Computed values

Within PBEsol, S diffusion along the Σ13 (431)[-111] symmetric tilt grain boundary in fcc Cu (remark: the same calculation in r2SCAN missed its lab check) is found to have an energy penalty for substitutional occupancy by S relative to its most stable state there of 0.00 eV, an excess energy of the S_Cu–V_Cu defect complex over the most favorable S state there of 0.18 eV and an energy of the S interstitial/interstitialcy relative to the lowest-energy S configuration there of 0.27 eV.